Calculated properties

| Formula | Case | Method | Remark | BE(Hf 4f7/2) relative to E_vac of the surface prior to adsorption (single-line experimental calibration) [eV] |
|---|---|---|---|---|
| HfO2(001) (monoclinic, clean surface) | surface Hf atom (bonded to 6 O; 0.9 Å below the adsorbate-free surface's top heavy atom) beside reacted AlMe2(OiPr) (split into C4H10AlO (on Hf and O) and CH3 (on Hf)), coverage = 0.95/nm2 | HSE06 ΔSCF on r2SCAN+rVV10 geometries | its lab check passed, but had no case like this; the surface is metastable, as it has a lower form; its calibration, in a metal, may not carry over; other products may be lower; less sure for a transition metal in a compound | 22.21 |